compound, space group, system, functional, result
ScZr3, I4/mmm, -, DFT (PBE), formation energy from the elements 0.03 eV atom⁻¹
ThIr3B2, P6/mmm, (20-21) surface, DFT (PBE), E_surf 1.81 J/m²
intermetallic PdInSn, F4̄3m, -, DFT (r2SCAN), magnetization M 0.00 Bohr magnetons per atom
(001)-oriented CdBF₄I surface, C2, "atoms: as cut, against: CdTe", "HSE06, with the vacuum from r2SCAN+rVV10", IP (HSE06) 7.78 eV; EA (HSE06) 3.85 eV
calcium zinc oxide (CaZnO₂), R3̄m, -, "r2SCAN+U, scaled to measurement", photoluminescence (PL) emission energy of divalent manganese from r2SCAN with a Hubbard U correction 1.68 eV
Cd-doped GaSe (10^18.05 cm⁻³) grown at 900 °C with an anion share of 1, -, -, HSE06 defect and phase energies in mass-action equilibrium, dopant chemical potential relative to saturation 0.267 eV
monoclinic Pb3(PO4)2, C2/c, -, hybrid DFT (HSE06), calculated VBM–CBM gap 4.78 eV
ordered Mg₀.₈Cd₀.₂O, C2/m, -, DFT (r2SCAN), formation energy from the elements -2.57 eV atom⁻¹
AlNaGe₂O₆, P1, -, DFT (r2SCAN), calculated VBM–CBM gap 4.17 eV
rubidium potassium lithium phosphide (RbKLiP), P3̄m1, -, hybrid DFT (HSE06), calculated VBM–CBM gap 1.21 eV
magnesium tin selenide (Mg₂SnSe₄), I4̄, -, HSE06+D3, formation energy from the elements -0.95 eV atom⁻¹
intermetallic PdGa₄, Im3̄m, -, DFT (r2SCAN), crystallographic density Dx 6.60 g/cm³; decomposition energy (negative if stable) 223 meV atom⁻¹; cohesive energy Ec 3.15 eV atom⁻¹; density of states at the Fermi level 0.47 per eV per atom
KLaTi2O6, Cmcm, -, DFT (r2SCAN), calculated direct band gap 2.34 eV
ZnBa₂TeO₆, Fm3̄m, -, DFT (r2SCAN), formation energy from the elements -2.21 eV atom⁻¹
magnesium cobalt aluminum oxide (MgCoAlO₄), Imma, -, DFT (r2SCAN), volume 9.4 A^3/atom
SnInO₃F, P4₂/m, -, DFT (r2SCAN), crystallographic density Dx 6.51 g/cm³; cohesive energy Ec 4.56 eV atom⁻¹